rutile TiO$_{2}$ (P4$_{2}$/mnm), $\mathrm{V_{O}}$-$\mathrm{Ga_{Ti}}$ complex, charge +1, atom: Ti with 5 O at 1.78 to 1.93 Å, 2.3 Å from the defect
functional: r2SCAN
Bader charge of Ti (ground state): 2.28 e
change in the Bader charge of Ti (from the perfect crystal): -0.07 e